intermetallic BaZn2Ga6 (P4/mmm, #123), neutral Ga vacancy (10-fold site), 36-atom cell, chemical potentials of the pure elements by DFT-PBEsol → defect formation enthalpy ΔH_f 0.0 eV
orthorhombic RuB2, Nb atom occupying a Ru lattice site, 1 out of 8 by DFT-PBEsol → density of states N(E) averaged over approximately E_F ± 0.4 eV 0.210 states/eV per atom
AlB2-type ZrB2 (P6/mmm), (10-11) surface, 8.6 Å film by SevenNet-0 (machine-learned potential) → γ_surf 2.2 J m⁻²
cotunnite-type CaF2 by HSE06+BSE → E_b (lowest direct exciton) 1.330 eV, first bright exciton energy E_X 8.465 eV, n at 589 nm including e–h interaction 1.560; vs experiment: CaF2 (Fm-3m): exciton binding energy = 1 eV (single crystal, from exciton peak to conduction band bottom, spectra accuracy about 0.6 eV, X-ray emission/quantum yield spectra), refractive index = 1.4 (at 4000 nm)
In2BiSbO8 (Immm, #71) by hybrid DFT (HSE06) (remark: doubtful: it includes the strain energy of another functional's geometry) → formation energy referenced to the Cmmm phases of InBiO4 and InSbO4 1.698 meV/atom
Sr5Tl3 (Fmmm) by AM05 → density of states N(E) averaged over approximately E_F ± 0.4 eV 1.071 states/eV per atom
GdCo2B2, (101) film, about 10 Å thick, with Ir for the outermost Co by DFT-PBEsol → ⟨d_NN⟩ 2.154 angstrom, vertical distance between the top and bottom atoms 8.790 angstrom, distance from a substituted site to the nearest host atom in the film 1.991 angstrom
lanthanum platinum aluminum silicide (La2PtAl6Si4) (R-3m, #166) by PET-OMat-S (machine-learned potential) → volume per atom 21 Å3/atom
palladium copper antimonide (PdCu4Sb) (F-43m, #216), Pt atom occupying a Cu lattice site, 1 out of 16 by DFT (r2SCAN) → density of states N(E) averaged over approximately E_F ± 0.4 eV 0.410 states/eV per atom
intermetallic WMn2Ga (P4/mmm, #123), (110) surface plane, 6.3 Å thick film by DFT (r2SCAN) (remark: doubtful) → γ_surf 1.9 J m⁻²
potassium strontium rhodium hydride (KSrRhH6) (F-43m, #216), Pt atom occupying a Rh lattice site, 1 out of 8 by DFT-PBEsol (remark: doubtful: the moment doesn't fit the electron count, so bands are partly filled on this k-mesh) → net spin magnetisation per cell 0.778 μ_B, max. atomic spin moment m_s 0.050 μ_B
intermetallic KNa2 (P63/mmc, #194) by AM05 → density of states N(E) averaged over approximately E_F ± 0.4 eV 0.590 states/eV per atom